First-principles data

Calculations on Rh (P63/mmc) with DFT-PBEsol (remark: without LO-TO splitting) yield a highest-frequency Γ mode without LO–TO splitting of 253 1/cm.